First-principles data

Y2Fe3RhGe4 in P-4m2
functional: DFT (PBEsol)
heat of formation: -0.62 eV/atom

VMoN2 in P63/mmc, hexagonal
functional: DFT (r2SCAN)
maximum local magnetic moment: 1.74 Bohr magnetons
net magnetization: 0.00 T
abs((N_↑ − N_↓)/(N_↑ + N_↓)) at E_F: 0.00 %
ferromagnetic stabilization energy relative to the lowest competing magnetic order: -297 meV per magnetic atom

Ga2Hf2O7 in Pc, monoclinic
functional: the learned potential PET-MAD, at its own relaxed structure and not DFT's
MLIP-relaxed volume: 13.24 Å^3/atom
formation energy ΔE_f with structures relaxed and evaluated by a machine-learned interatomic potential: -2.926 eV/atom
ΔE_MLIP vs. competing phases (all phases MLIP-relaxed): 102 meV per atom

ScPd2Ge in Fm-3m, cubic
functional: DFT (r2SCAN)
heat of formation: -0.79 eV/atom

Sr2WO4S in P-1, triclinic
functional: DFT (r2SCAN)
density ρ: 5.04 g/cm3
energy relative to competing phases: 64 meV per atom
atomization energy per atom: 5.95 eV/atom

GaRhF6 in P21/c, monoclinic
functional: DFT (r2SCAN)
heat of formation: -2.32 eV/atom

MoCrB4 in P3m1, trigonal
functional: DFT (r2SCAN)
incompressibility: 275 GPa

Sr2Ca2Cu2Fe2O9 in P4/mmm, tetragonal
functional: r2SCAN+U
volume per atom: 12.3 Å^3/atom